Computed values

Calculations on O-substituted ZrN(100) (1.2 N per nm² replaced, starting from the bare surface) (surface area of 0.84 nm² per cell) with rev-vdW-DF2//r2SCAN+rVV10 yield a vacuum level relative to the Fermi level of 2.74 eV and a ΔWF vs. unmodified surface of 0.01 eV.
With r2SCAN+rVV10, we obtain for initially unpassivated tungsten (110) surface with sulfur adsorbed to an areal density of 3.5 atoms/nm² (surface area of 0.85 nm² per cell) (remark: this method missed its lab check on level shifts) a vacuum level relative to the Fermi level of 4.84 eV and a ΔWF vs. unmodified surface of -0.09 eV.
Calculations on initially unpassivated gold (111) surface with fluorine adsorbed to an areal density of 10.3 atoms/nm² (surface area of 0.87 nm² per cell) with RPBE//r2SCAN+rVV10 (remark: a rebuilt layer, which a real surface needn't reach; r2SCAN+rVV10 missed its lab check on level shifts) yield a vacuum level relative to the Fermi level of 6.45 eV and a ΔWF vs. unmodified surface of 1.46 eV.
Calculations on a freestanding 0.68-nm-thick (11-20)-oriented thin film of Ru (ruthenium metal) (P6_3/mmc, hexagonal) (thickness: 5 atomic layers, adsorbate: H (ordered, top side only), coverage: 5 atoms/nm²) with r²SCAN (remark: this method missed its lab check on elements' work functions; magnetic here, unlike the bulk, perhaps spuriously) yield a work function Φ averaged over both faces of 4.64 eV.
Calculations on a freestanding [001]-oriented nanowire, 0.49 nm in diameter, of Ta2Si (ditantalum silicide) (I4/mcm, tetragonal) (6 atoms per unit cell, composition Ta4Si2) with r²SCAN (remark: this method missed its lab check on elements' work functions; magnetic here, unlike the bulk, perhaps spuriously; counted from a Fermi level inside its gap) yield a workfunction ϕ of 4.15 eV.
Calculations on a free-standing 1.6 nm diameter [2-1-10] nanowire of Al3Ir (P63/mmc) (56 atoms per repeat, as Al42Ir14) with RPBE on rescaled r2SCAN geometries (remark: this method missed its lab check on elements' work functions; partly reconstructed from the ideal cut) yield a workfunction ϕ of 4.01 eV.
With RPBE on rescaled r2SCAN geometries, we obtain for a freestanding [10-10]-oriented nanowire, 0.74 nm in diameter, of Ni2Al3 (P-3m1, trigonal) (22 atoms per unit cell, composition Al14Ni8) (remark: this method missed its lab check on elements' work functions; partly reconstructed from the ideal cut; a lower structure may have been missed; counted from a Fermi level inside its gap) a workfunction ϕ of 4.23 eV.
With RPBE on rescaled r2SCAN geometries, we obtain for a freestanding [110]-oriented nanowire, 0.47 nm in diameter, of AuAl2 (purple gold) (Fm-3m, cubic) (4 atoms per unit cell, composition Al3Au) (remark: this method missed its lab check on elements' work functions; partly reconstructed from the ideal cut) a workfunction ϕ of 4.17 eV.
Calculations on CN on RuAl(110) with mixed Al/Ru termination (in-plane cell area 1.01 nm²) with rev-vdW-DF2 yield a surface work function at 5.9 adsorbates/nm² of 6.45 eV, an adsorbate Bader charge, averaged over the adlayer, at 5.9 adsorbates/nm² of -0.87 e, a surface work function at 7.9 adsorbates/nm² of 5.90 eV, an adsorbate Bader charge, averaged over the adlayer, at 7.9 adsorbates/nm² of -0.99 e, a surface work function at 9.9 adsorbates/nm² of 7.57 eV and an adsorbate Bader charge, averaged over the adlayer, at 9.9 adsorbates/nm² of -0.74 e.
With r²SCAN, we obtain for a freestanding 1.12-nm-thick (100)-oriented thin film of PdSi (palladium monosilicide) (Pnma, orthorhombic) (slab of 16 atomic layers cleaved to leave Si 0.97 Å above the underlying Pd plane on each face) (remark: this method missed its lab check on elements' work functions) a workfunction ϕ of 4.89 eV.
Calculations on a freestanding 2.97-nm-thick (111)-oriented thin film of OsSi (osmium monosilicide) (Pm-3m, cubic) (35-atomic-layer slab with two Si-terminated surfaces) with PBEsol on rescaled r2SCAN geometries (remark: this method missed its lab check on elements' work functions) yield a workfunction ϕ of 5.03 eV.
With rev-vdW-DF2, we obtain for an adlayer of C2H5 on Al-terminated NiAl(100) (1.0 nm² cell) (remark: a forced packing, past saturation) a surface work function at 10.0 adsorbates/nm² of 4.14 eV, an adsorbate Bader charge, averaged over the adlayer, at 10.0 adsorbates/nm² of -0.70 e, a surface work function at 12.1 adsorbates/nm² of 3.90 eV and an adsorbate Bader charge, averaged over the adlayer, at 12.1 adsorbates/nm² of -0.73 e.
With rev-vdW-DF2, we obtain for atomic C adlayer on Ir(100) (in-plane cell area 1.19 nm²) (remark: the surface itself rearranges; lies above a mixture of thinner and denser layers in rev-vdW-DF2) a surface work function at 8.4 adsorbates/nm² of 5.57 eV, an adsorbate Bader charge, averaged over the adlayer, at 8.4 adsorbates/nm² of -0.56 e, a surface work function at 11.8 adsorbates/nm² of 5.29 eV and an adsorbate Bader charge, averaged over the adlayer, at 11.8 adsorbates/nm² of -0.55 e.
With rev-vdW-DF2, we obtain for CO adlayer on the Rh(100) surface (in-plane cell area 1.16 nm²) a surface work function at 6.9 adsorbates/nm² of 6.79 eV, an adsorbate Bader charge, averaged over the adlayer, at 6.9 adsorbates/nm² of -0.19 e, a surface work function at 8.6 adsorbates/nm² of 6.97 eV, an adsorbate Bader charge, averaged over the adlayer, at 8.6 adsorbates/nm² of -0.19 e, a surface work function at 10.3 adsorbates/nm² of 7.12 eV and an adsorbate Bader charge, averaged over the adlayer, at 10.3 adsorbates/nm² of -0.17 e.
With RPBE//r2SCAN+rVV10, we obtain for initially unpassivated niobium (110) surface with oxygen adsorbed to an areal density of 4.3 atoms/nm² (surface area of 0.92 nm² per cell) (remark: r2SCAN+rVV10 missed its lab check on level shifts) a vacuum level relative to the Fermi level of 4.06 eV and a ΔWF vs. unmodified surface of -0.32 eV.
Calculations on a freestanding 1.19-nm-thick (111)-oriented thin film of Ag (elemental silver) (Fm-3m, cubic) (thickness: 5 atomic layers, adsorbate: F (ordered, top side only), coverage: 6.9 atoms/nm²) with RPBE on rescaled r2SCAN geometries (remark: this method missed its lab check on elements' work functions) yield a work function Φ averaged over both faces of 5.36 eV.
With r²SCAN, we obtain for a freestanding 2.96-nm-thick (101)-oriented thin film of Pt2Si (diplatinum silicide) (I4/mmm, tetragonal) (slab of 27 atomic layers cleaved to leave Pt 0.82 Å above the underlying Si plane on each face) (remark: this method missed its lab check on elements' work functions) a workfunction ϕ of 4.99 eV.
With RPBE on rescaled r2SCAN geometries, we obtain for a freestanding [100]-oriented nanowire, 0.63 nm in diameter, of Cu3Al (Pmmn, orthorhombic) (a shorter than b, 11 atoms per repeat, as Al3Cu8) (remark: this method missed its lab check on elements' work functions) a workfunction ϕ of 3.86 eV.